First-principles data

RPBE gives SnSi2Ge3 in Imm2 (remark: doubtful: the gap is so narrow that the bands may be inverted) a mean electron mass of 0.13 m_e.

DFT (r2SCAN) gives PbMg2SeTe2 in Imm2 (+1% [010] uniaxial strain) a mean electron mass of 0.56 m_e.

Measurements on Si3N4 (amorphous) find an electron mass of 0.5 m_e (film, approximate value). GFN1-xTB (tight binding) predicts that willemite-II Si3N4 in I-43d (-1.5% uniaxial strain along [111]) has a mean electron mass of 0.77 m_e.

DFT-LDA gives WMoS4 in Pm (+1% biaxial strain in the (001) plane) (remark: doubtful) a mean electron mass of 0.61 m_e.

DFT (PBEsol) predicts that YScInN3 in P3m1 has a mean electron mass of 0.47 m_e.

DFT (PBEsol) gives Ga3AlN4 in P3m1 a mean electron mass of 0.20 m_e.

DFT (PBEsol) gives GaAlN2 in Pm a mean electron mass of 0.29 m_e.

GLLB-SC predicts that In2Ge2O7 in Fd-3m (+2.4% biaxial strain in the (001) plane) has a mean electron mass of 0.23 m_e.

DFT (PBEsol) gives Sc2GaAl2Sb5 in Cm (ordered, space group Cm, 50% unlike pairs) a mean electron mass of 0.70 m_e.

DFT-LDA predicts that GeSiO4 in I-4m2 has a mean electron mass of 0.41 m_e.

DFT (PBE) gives ScInN2 in R-3m a mean electron mass of 0.73 m_e.

DFT (PBEsol) predicts that CSi5N8 in I-4 has a mean electron mass of 0.55 m_e.

DFT-LDA gives ZnSnO3 in C2/m (+1.5% [100]/[010] shear strain) a mean electron mass of 0.13 m_e.

DFT (PBE) predicts that Ga3AlP2Sb2 in Fmm2 (remark: doubtful: the gap is so narrow that the bands may be inverted) has a mean electron mass of 0.04 m_e.

WC predicts that Sr2HfSnO6 in I4/m has a mean electron mass of 0.38 m_e.

DFT (PBE) gives Ca5ZnO6 in P-6m2 (biaxial ε_∥ = -1.5%, (0001) plane) a mean electron mass of 0.51 m_e.

DFT-LDA predicts that 1T-HfS2 in P-3m1 (+2% uniaxial strain along [1-100]) has a mean electron mass of 0.53 m_e.

DFT (r2SCAN) predicts that a nanosheet of Al4TeSeS2 (remark: doubtful) has a mean electron mass of 0.46 m_e.

DFT (PBEsol) gives Ca2HfZrO6 in P4/mmm a mean electron mass of 0.50 m_e.

r2SCAN+D3(BJ) gives CaFCl in P4/nmm (biaxial ε_∥ = +0.75%, (001) plane) a mean electron mass of 0.64 m_e.

DFT-LDA gives Y2InGaO6 in P-6m2 a mean electron mass of 0.36 m_e.

DFT (PBE) predicts that Al4P3As in R3m (+4.5% [1-100]/[0001] shear strain) has a mean electron mass of 0.33 m_e.

RPBE predicts that Sn3Ge3N8 in C2 (uniaxial strain ∥ [100]: +1%, transverse dimensions constant) has a mean electron mass of 0.12 m_e.

DFT (PBE) predicts that TiBr4 in C2/c (+2.4% (001) biaxial strain, out-of-plane dimension fixed) has a mean electron mass of 3.84 m_e.